Calculated properties

Within SevenNet-l3i5+D3(BJ) (machine-learned potential), Gd2O2Te (I4/mmm) is found to have a lowest optical-branch frequency at the BZ center (negative for an imaginary mode) of 63.88 cm⁻¹. Within SevenNet-l3i5 (machine-learned potential), RuGeO4 (Cmmm) is found to have a lowest optical-branch frequency at the BZ center (negative for an imaginary mode) of 106.0 cm⁻¹. Within PBE, NbMo2 (P-3m1) (+3% shear strain between [1-100] and [0001]) is found to have a lowest optical-branch frequency at the BZ center (negative for an imaginary mode) of 195.3 cm⁻¹. Sc3BSn (Pm-3m) (+1% uniaxial strain along [111]) was studied in PBEsol, where its lowest optical-branch frequency at the BZ center (negative for an imaginary mode) equals 122.5 cm⁻¹. Within PET-OMAD-S (machine-learned potential), ZrNbSi2 (Pmmm) is found to have a lowest optical-branch frequency at the BZ center (negative for an imaginary mode) of -86.69 cm⁻¹. TiTaSiGe (Pmmm) was studied in MACE-MPA-0 (machine-learned potential), where its lowest optical-branch frequency at the BZ center (negative for an imaginary mode) equals -36.23 cm⁻¹. SnSi2 (I-4m2) was studied in GFN1-xTB (tight binding), where its lowest optical-branch frequency at the BZ center (negative for an imaginary mode) equals 37.41 cm⁻¹. Within PBEsol, hexagonal Rb3Sb (-4.5% uniaxial strain along [1-100], other dimensions held) is found to have a lowest optical-branch frequency at the BZ center (negative for an imaginary mode) of 29.92 cm⁻¹. Within PBEsol, TiWAs2 (Imm2) (-1% biaxial strain in the (010) plane) is found to have a lowest optical-branch frequency at the BZ center (negative for an imaginary mode) of 139.4 cm⁻¹. Within WC, InAgO (P4/mmm) is found to have a lowest optical-branch frequency at the BZ center (negative for an imaginary mode) of -66.88 cm⁻¹. Within PET-OMat-S (machine-learned potential), TaRuAlCo (Pmmm) is found to have a lowest optical-branch frequency at the BZ center (negative for an imaginary mode) of 136.9 cm⁻¹. tetragonal CsO2 (I4/mmm) was studied in PBEsol, where its lowest optical-branch frequency at the BZ center (negative for an imaginary mode) equals 127.8 cm⁻¹. Within LDA, Cs2AgYF6 (Fm-3m) (on the lattice of Cs2NaYF6) is found to have a lowest optical-branch frequency at the BZ center (negative for an imaginary mode) of -39.82 cm⁻¹, a mean clamped-ion dielectric constant of 2.754, a static refractive index n(0) averaged over directions of 1.660 and a birefringence Δn (n_e − n_o) of 0.000. MoSeTe (P-6m2) was studied in r²SCAN+D3(BJ), where its lowest optical-branch frequency at the BZ center (negative for an imaginary mode) equals 25.29 cm⁻¹. Within LDA, TiSiO4 (Cmmm) is found to have a lowest optical-branch frequency at the BZ center (negative for an imaginary mode) of 108.5 cm⁻¹. Within PET-OMat-S (machine-learned potential), Cu2MgMn3O8 (R-3m) is found to have a lowest optical-branch frequency at the BZ center (negative for an imaginary mode) of -81.54 cm⁻¹. HgPb2TeO6 (Fm-3m) was studied in PBEsol, where its lowest optical-branch frequency at the BZ center (negative for an imaginary mode) equals -220.5 cm⁻¹. Within PBE, Ga2AlP2As (P3m1) is found to have a lowest optical-branch frequency at the BZ center (negative for an imaginary mode) of 64.54 cm⁻¹. hcp Y (P63/mmc) (-1.5% uniaxial strain along [11-20]) was studied in PET-OMat-S (machine-learned potential), where its lowest optical-branch frequency at the BZ center (negative for an imaginary mode) equals 75.57 cm⁻¹. Ta2Nb4AsP5 (Imm2) was studied in PET-MAD-S 1.6+D3(BJ) (machine-learned potential), where its lowest optical-branch frequency at the BZ center (negative for an imaginary mode) equals 55.43 cm⁻¹. Within AM05, Au2S (Pn-3m) (at 3 GPa) is found to have a lowest optical-branch frequency at the BZ center (negative for an imaginary mode) of 13.26 cm⁻¹. YSc3InN5 (Cm) was studied in PET-OMat-S+D3(BJ) (machine-learned potential), where its lowest optical-branch frequency at the BZ center (negative for an imaginary mode) equals 126.7 cm⁻¹. An ultrathin sheet of SnSeTe (on the lattice of MoSeTe) was studied in PBEsol, where its lowest optical-branch frequency at the BZ center (negative for an imaginary mode) equals 32.04 cm⁻¹. ScZrCo2In (Cmmm) was studied in PET-OMat-S (machine-learned potential), where its lowest optical-branch frequency at the BZ center (negative for an imaginary mode) equals 99.60 cm⁻¹. PbSi5C6 (Cm) was studied in GFN1-xTB (tight binding), where its lowest optical-branch frequency at the BZ center (negative for an imaginary mode) equals 102.1 cm⁻¹. Within MACE-MPA-0 (machine-learned potential), Sr2HfTiO6 (C2/m) is found to have a lowest optical-branch frequency at the BZ center (negative for an imaginary mode) of 55.65 cm⁻¹. ZrO2 (P42/nmc) (at 2 GPa) was studied in MACE-MPA-0+D3(BJ) (machine-learned potential), where its lowest optical-branch frequency at the BZ center (negative for an imaginary mode) equals 69.01 cm⁻¹. Within PBEsol, C15 ZrV2 (Fd-3m) (+1.2% biaxial strain in the (001) plane) is found to have a lowest optical-branch frequency at the BZ center (negative for an imaginary mode) of 106.3 cm⁻¹. Within PBE+D3(BJ), PdAs2 (I4/mmm) is found to have a lowest optical-branch frequency at the BZ center (negative for an imaginary mode) of 23.57 cm⁻¹. In the lab, unstrained AgCl (NaCl type, Fm-3m) shows an electronic permittivity of 4.01. In the lab, unstrained AgCl (chlorargyrite, Fm-3m) shows a refractive index of 2.07 (at 589 nm, cubic). Within PBE, rock-salt AgCl (Fm-3m) (+1% biaxial strain in the (001) plane) is found to have a lowest optical-branch frequency at the BZ center (negative for an imaginary mode) of 79.48 cm⁻¹, a mean clamped-ion dielectric constant of 4.924, a static refractive index n(0) averaged over directions of 2.219 and a birefringence Δn (n_e − n_o) of 0.039. An ultrathin sheet of Ga2SeTe2 was studied in CHGNet 0.3.0 (machine-learned potential), where its lowest optical-branch frequency at the BZ center (negative for an imaginary mode) equals -28.65 cm⁻¹. Within PET-MAD-S 1.6 (machine-learned potential), InAuPdSn (P3m1) is found to have a lowest optical-branch frequency at the BZ center (negative for an imaginary mode) of 79.46 cm⁻¹.